Simulation summary

compound; symmetry; system; theory; remark; result
cubic Ni4YTb; F-43m, #216; -; PET-OMat-S (machine-learned potential); -; "Voigt–Reuss–Hill shear modulus 45.85 GPa; polycrystalline Young's modulus (Hill) 121.7 GPa; C11 164.2 GPa; C12 93.71 GPa; C44 54.69 GPa"
tetragonal potassium tetrafluoroaluminate (KAlF4); I-4m2, #119; (100)-oriented surface, 14.6 Å thick film; PW91; doubtful: it includes the strain energy of another functional's geometry; γ_surf 0.24 J/m²
4H-germanium; -; neutral Ge vacancy (site 1 of 2), simulation box of 32 atoms; GGA-PBEsol; doubtful; "net μ_spin per cell 0.325 Bohr magnetons; largest single-site spin moment (m_max) 0.016 Bohr magnetons"
HfCl4; P2/c; -; r2SCAN+D3(BJ); -; mean Hf–neighbor distance (6 nearest neighbors) 2.468 Å
tetragonal CoMnCaP2(100) surface; I-4m2, #119; 7.6 Å thick film; GGA-PBEsol; doubtful; γ_surf 2.03 J/m²
tetragonal WGeSi(100) surface; I4mm, #107; 9.8 Å thick film; GGA-PBEsol; -; "mean nearest-neighbour (NN) spacing 2.591 Å; distance between the top and bottom atomic planes of the slab 8.339 Å; minimum nearest-neighbour distance 2.518 Å"
orthorhombic ordered W0.8Mo0.2(010) surface; Fmmm, #69; 6.7 Å thick film; r²SCAN; doubtful: it includes the strain energy of another functional's geometry; γ_surf 3.53 J/m²
monoclinic ordered Ge0.5Si0.5O2(001) surface; P2_1/c, #14; 7.0 Å thick film; LDA; -; γ_surf 2.20 J/m²